DFT results

Hf4AlB2Te [P-6m2] | DFT (PBEsol) | elastic constant C33 206.1 GPa | elastic constant C44 94.73 GPa | Poisson's ratio (Hill average) 0.229 | longitudinal speed of sound in a polycrystal 4.666 km/s | transverse speed of sound in a polycrystal 2.767 km/s | elastic Debye temperature 349.2 K
rhombohedral Cl6 Ge1 Na2 Zn1 [R3, rhombohedral] | r2SCAN+SOC | volume 25.9 Å³ per atom
CsCdGaCl6 [P312] | DFT (r2SCAN) | mean electron effective mass 0.80 electron masses
ScAuS2 [P3m1] | DFT (PBEsol) | volume 19.9 Å³ per atom
Cl [Cmce], at 8 GPa | HSE06+D3 | lowest optical phonon at the zone centre (negative if imaginary) 71.82 cm⁻¹
monoclinic Pt-Pd-Cd compound PtPdCd [C2/m, monoclinic] | optB86b-vdW | density of states within about 0.2 eV of the Fermi level 0.547 states/eV per atom
tetragonal V-Pd-Rh compound V$_{2}$Pd$_{5}$Rh [I4/mmm, tetragonal] | DFT (PBEsol) | volume 14.0 Å³ per atom
tetragonal Cu$_{2}$HgPbSe$_{4}$ (copper mercury lead selenide) [I$\bar{4}$2m, tetragonal] | PET-OMat-S (machine-learned potential) | volume 26.3 Å³ per atom